Calculated properties

Crystal	Case	Theory	Effective coordination number of phosphorus	Average length of bonds to P [Å]
layered hexagonal (held flat) Al0.67Sc0.33N with P on 2.08% of the anion sites	σ = 0, single SQS configuration, Al32Sc16PN47	r2SCAN+rVV10	5.0	2.278